[SCAN] Sr₂PdAu₃Ge₄ (No. 21) (remark: doubtful: it includes the strain energy of another functional's geometry): ΔE_mix vs. I4/mmm SrPd₂Ge₂ and I4/mmm SrAu₂Ge₂ = -4.350 meV per atom